{"formula": "the gas-phase dissociative electron attachment e⁻ + IrI2 → IrI + I⁻", "xc": "r2SCAN-D4//ωB97X-D3(BJ)", "remark": "not checked against measurements", "Eth (thermochemical, 0 K) [eV]": 0.03}
{"formula": "gas-phase ion-pair formation e⁻ + Si(OMe)3(OtBu) → Si(OMe)2(OtBu)⁺ + OCH3⁻ + e⁻", "xc": "ωB97M-V//ωB97X-D3(BJ)", "remark": "not checked against measurements", "Eth (thermochemical, 0 K) [eV]": 9.60}
{"formula": "gas-phase dissociative electron attachment e⁻ + Cu(acac)2 → Cu(acac)⁻ + acac", "case": "acac: acetylacetonato", "xc": "r2SCAN-D4//ωB97X-D3(BJ)", "remark": "not checked against measurements", "Eth (thermochemical, 0 K) [eV]": 2.95}
{"formula": "reaction CrO2(OH)(g) + e⁻ → CrO2⁻(g) + OH(g)", "xc": "ωB97M-V//ωB97X-D3(BJ)", "remark": "not checked against measurements; unsure, as CCSD(T) disagrees; the double hybrid and the other functionals disagree", "Eth (thermochemical, 0 K) [eV]": 1.35}
{"formula": "F-loss channel forming FeOF⁻ in DEA to gaseous FeOF2", "xc": "B2GP-PLYP-D3(BJ)//ωB97X-D3(BJ)", "remark": "not checked against measurements; the double hybrid and the other functionals disagree; spin-contaminated; an electronic state is unsure", "Eth (thermochemical, 0 K) [eV]": -0.12}
{"formula": "gas-phase electron-impact dissociative ionization e + InClI → InI⁺ + Cl + 2e", "xc": "PBE0-D3(BJ)//ωB97X-D3(BJ)", "remark": "not checked against measurements", "Eth (thermochemical, 0 K) [eV]": 10.79}
{"formula": "the gas-phase ion-pair formation e⁻ + IrO3 → IrO2⁺ + O⁻ + e⁻", "xc": "B2GP-PLYP-D3(BJ)//ωB97X-D3(BJ)", "remark": "not checked against measurements; the double hybrid and the other functionals disagree; spin-contaminated", "Eth (thermochemical, 0 K) [eV]": 12.44}
{"formula": "the gas-phase dissociative ionization e⁻ + MnBr(CO)4 → Mn(CO)4 + Br⁺ + 2 e⁻", "xc": "PBE0-D3(BJ)//ωB97X-D3(BJ)", "remark": "not checked against measurements; a ground state's spin is unsure", "Eth (thermochemical, 0 K) [eV]": 14.98}